Computed values

Crystal; Space group; Case; Method; Result
NaAu3ZrTe4; P-43m; neutral Au-on-Na antisite, 36-atom cell, from the pure elements; PET-OMat-S+D3(BJ) (machine-learned potential); energy of formation 1.77 eV
A15 Nb3Pt; Pm-3n; Ge substituting for Nb, 1 in 24; DFT (PBEsol); substitution energy E_sub -0.08 eV